Within PBEsol+SOC, VFeIrNi (Pmmm) (-1% biaxial strain in the (001) plane) (remark: doubtful) is found to have an average DOS within approximately ±0.2 eV of the Fermi level of 0.684 states/eV per atom, a highest spin moment of any atom of 1.865 Bohr magnetons and a maximum absolute site-resolved orbital moment m$_{orb}$ of 0.065 Bohr magnetons. tetragonal V$_5$Ta$_3$ (P4/mmm) was studied in PET-OMAD-S (machine-learned potential), where its bulk modulus B$_0$ equals 171 GPa. Ta2IrAl5 (C2/m) (+1.2% uniaxial strain along [010]) was studied in PBEsol, where its average DOS within approximately ±0.2 eV of the Fermi level equals 0.538 states/eV per atom, its total energy per atom referenced to zero strain equals 1.490 meV/atom and its uniaxial tensile stress (negative in compression) equals 2.481 GPa. V3WCN2 (Imm2) (under biaxial strain of -2.4% in the (010) plane) was studied in r2SCAN, where its unit-cell parameter a equals 4.003 angstrom, its lattice constant b equals 4.181 angstrom, its c-axis lattice parameter equals 8.012 angstrom, its density equals 9.330 g/cm³, its mean nearest-neighbor separation equals 1.986 angstrom and its minimum distance from N to its nearest neighbors equals 1.969 angstrom. Within HSE06, triclinic MgGaAlSe$_2$TeS (P1) (P1 order with 67% unlike pairs) is found to have a configurational energy relative to the ordered P1 structure containing 100% unlike pairs of 1.451 meV/atom. Within HSE06, triclinic ordered MoOI$_{0.5}$Cl$_{3.5}$ (P1) (at 1 GPa) is found to have a calculated VBM–CBM gap of 1.2 eV. Within r2SCAN, orthorhombic ordered In$_{0.4}$Ga$_{0.6}$As (Imm2) is found to have a ΔE$_f$ of -0.4 eV per atom. monoclinic ordered GeS$_{1.5}$Se$_{0.5}$ (Pm) was studied in revTPSS (remark: doubtful: the gap is so narrow that the bands may be inverted), where its directional harmonic mean hole mass ⟨1/m$_h$*⟩⁻¹ equals 0.485 m0. Hg3Zn2S5 (R3m) (+1% biaxial strain in the (11-20) plane) was studied in optPBE-vdW, where its total energy per atom referenced to zero strain equals 1.223 meV/atom and its direction-averaged in-plane stress σ$_{ip}$ (positive for tension) equals 0.887 GPa. orthorhombic BSe (Fmm2) was studied in HSEsol, where its photon energy at which the absorption coefficient reaches 10 μm⁻¹ equals 4.184 eV, its R at 589 nm equals 20.29 %, its real refractive index (589 nm) equals 2.639, its extinction coefficient k at 589 nm equals 0.000, its real refractive index (193 nm) equals 4.274 and its extinction coefficient k at 193 nm equals 2.384. Within PBEsol+DMFT, orthorhombic CoPt$_6$Ni$_5$ (Cmmm) is found to have a largest screened d-shell local moment in the paramagnetic phase of 1.360 Bohr magnetons, a maximum equal-time d-shell moment of 1.825 Bohr magnetons and a mass enhancement factor of 1.874. Within SevenNet-0 (machine-learned potential), orthorhombic Au$_2$CdGeSe$_2$Te$_2$ (Fmm2) is found to have a lowest zone-centre optic mode frequency (negative when imaginary) of 11.77 1/cm. WZnAl2 (I-4m2) was studied in HSE06, where its average DOS within approximately ±0.2 eV of the Fermi level equals 0.074 states/eV per atom. tetragonal Cs$_2$LuInI$_6$ (P4/mmm) (P4/mmm order with 67% unlike pairs) was studied in HSE06, where its calculated VBM–CBM gap equals 1.8 eV. Nb2Co3NiSi6 (R3m) (on the lattice of V2Co3NiSi6) was studied in r2SCAN, where its average DOS within approximately ±0.4 eV of the Fermi level equals 0.334 states/eV per atom. trigonal PdCuIn$_2$Bi$_4$ (P3m1) was studied in r2SCAN, where its calculated VBM–CBM gap equals 0.0 eV.